compound & space group & case & theory & paramagnetic DMFT band gap [eV] & mass renormalisation factor within DMFT & DMFT Sommerfeld coefficient C$_{el}$/T per formula unit [mJ/(mol K²)] & long-lived local magnetic moment (DMFT) [Bohr magnetons] & instantaneous local moment from dynamical mean-field theory [Bohr magnetons] \\
\hline
MnFe7B4 & Amm2 & double counting: fixed, bands: pbesol, kelvin: 600 & PBEsol+DMFT at 600 K with a fixed double counting, paramagnetic & 0.0 & 2.55 & 183.1 & 1.52 & 2.44 \\